Computed values

Mn₅C₂ (C2/c, #15); r²SCAN+rVV10; net spin moment: 0.2 μ_B/atom